| crystal | symmetry | system | functional | remark | result |
|---|---|---|---|---|---|
| HfZr2Fe2Co7 | C2 | - | PET-OMat-S (machine-learned potential) | - | modulus of rigidity (Hill average) 61.66 GPa; Young's modulus (Voigt–Reuss–Hill average) 160.7 GPa; highest Gamma-point phonon wavenumber of the calculated cell 332.6 cm^-1; mixing enthalpy with respect to R-3m HfZr2Co9 and R-3m HfZr2Fe9 -2.133 meV per atom; Poisson's ratio (Hill) 0.303; aggregate compressional wave velocity V_P 4.868 km s⁻¹ |
| monoclinic Ga5AlNP5 | Pm | neutral P monovacancy (site 5 of 5), 24 atoms/cell | HSE06 | doubtful | net spin magnetisation per cell 0.250 μ_B; maximum local spin moment 0.046 μ_B |